Computed values

DFT-r2SCAN predicts that the (201) surface of Fe5Ni3 in Cmmm has a surface energy σ of 2.52 J/m².

r2SCAN+rVV10 gives a neutral silver-site vacancy in cubic Ag3AuTe2 in I4_132, no. 214 a vacancy-induced change in total magnetic moment of 0.00 μ_B.

HSE06+D3 gives a neutral sulfur-site vacancy in rhombohedral Bi2CdS4 in R-3m, no. 166 (at the S-rich extreme) an energy of formation of 2.07 eV.

DFT-r2SCAN predicts that the (001) surface plane of tetragonal SmMn2Si2 in I4/mmm, no. 139 has a WF of 2.63 eV.

DFT-PBEsol gives the (100) surface plane of C15 Laves phase CeIr2 a WF of 3.65 eV.

DFT-r2SCAN predicts that cubic Nb3Te in Pm-3n, no. 223 has a Wulff shape elongation of 1, a flatness of the equilibrium crystal shape of 1, a mean surface energy of the equilibrium morphology of 1.644 J/m², an E_f of a 5 nm nanoparticle of 0.007 eV per atom and a degree of sphericity of the equilibrium crystal habit of 0.95.

DFT-r2SCAN predicts that rhombohedral YRh4Ga3 in R-3m, no. 166 has a formation energy per atom of -0.80 eV per atom.

DFT-r2SCAN gives Fe2Co5Ga in Pbam a net magnetization of 1.77 μB/atom.

r2SCAN+rVV10 predicts that tetragonal Sc4Mg3 in I4/mmm, no. 139 has a modulus of rigidity (G) of 33 GPa and an elastic modulus of 82 GPa.

DFT-r2SCAN predicts that the (311) surface plane of orthorhombic CaNi2F6 in Pbcn, no. 60 has a surface energy σ of 0.68 J/m².

DFT-r2SCAN predicts that the (100) surface plane of monoclinic Ca2GaSbO6 in P2_1/c, no. 14 has a surface energy σ of 1.55 J/m².

DD-r2SCANH with spin-orbit coupling predicts that rhombohedral Bi6TeO12 in R-3, no. 148 has a calculated bandgap energy of 3.89 eV.